Computed values

| Crystal | Symmetry | Case | Theory | Remark | Result |
|---|---|---|---|---|---|
| Ge₄WZrO₈ | P2/m, monoclinic | - | LAK | doubtful | density of states within about 0.4 eV of the Fermi level 0.230 states/eV per atom |
| ordered Mg₀.₅Cd₀.₂₅Zn₀.₂₅S | P3m1, trigonal | - | GGA-PBEsol | - | hole mass (harmonic mean over directions) 0.568 m_e; shear modulus (Hill average) 19.89 GPa; Young's modulus (Hill average) 53.97 GPa; elastic constant C11 90.46 GPa; elastic constant C12 51.41 GPa |
| ordered PtS₀.₂₅Se₁.₂₅Te₀.₅ | P3m1, trigonal | - | GGA-PBE | - | density of states within about 0.4 eV of the Fermi level 0.291 states/eV per atom |
| SnAgNi₂ | Fm-3m, cubic | biaxially strained by +0.8% in the (111) plane | r²SCAN | - | volume 14 Å³ per atom |
| WTa₂CN₂ | P3m1, trigonal | - | GGA-PBE | - | density of states within about 0.2 eV of the Fermi level 0.108 states/eV per atom |
| ordered CsSnCl₁.₅Br₁.₅ | P-4m2, tetragonal | - | GGA-PBE | - | hole mass (harmonic mean over directions) 0.091 m_e |
| ScLaB₂O₆ | R-3, rhombohedral | - | GGA-PBEsol | doubtful | mean electron effective mass 2.95 electron masses |
| ordered Sn₀.₂₅Ge₀.₇₅S₀.₂₅Se₀.₇₅ | Pm, monoclinic | ε_[010] = +2.4%, uniaxial | HSE06@PBE | - | calculated smallest direct gap 1.268 eV |